DFT results

| Compound | Space group | Theory | Nearest neighbours (Ir–Zn) [Å] | Nearest neighbours (Cu–Zn) [Å] | Nearest neighbours (La–Cu) [Å] |
|---|---|---|---|---|---|
| rhombohedral LaIrCuZn | R3m | r²SCAN | 2.52 | 2.56 | 2.87 |